Computed values

We ran HSE06 ΔSCF on r2SCAN+rVV10 geometries on a Si atom (in C4H13N2Si; bonded to H and 2 N, and to O of the surface) of the adsorbed product of the step O-H* + SiH(NMe2)3 → O-SiH(NMe2)2* + HNMe2 on SiO$_2$ (amorphous, 4.1 surface OH per nm²) (0.69 nm⁻² coverage) (remark: not checked against measurements; one small patch, and a learned potential made the glass; the surface is metastable, as it has a lower form; the product may have lower forms) and found that its core-level Si 2p3/2 binding-energy shift (relative to Si bonded to H and 3 N in gaseous SiH(NMe2)3) is 1.09 eV.